Computed values

InBSb2 (R3m) by DFT (LDA) => volume 25 Å³ per atom
Mn3Ru3AsP2 (P-62m) by DFT-PBE => volume 14 Å³ per atom